Calculated properties

Formula & Space group & Theory & Spectral extent of optical hyperbolicity [eV] & Average imaginary part of the interband relative permittivity (800–2500 nm) \\
\hline
PdAgGa₃ & C2/m & DFT (r2SCAN) & 0.00 & 52 \\
Mg3Pt3CuZn2 & P-62m & DFT (r2SCAN) & 0.00 & 33 \\
RhPtZn₆ & Fmmm & DFT (r2SCAN) & 0.00 & 37 \\
Ni2FeSi & P4/mmm & DFT (r2SCAN) & 0.00 & 50 \\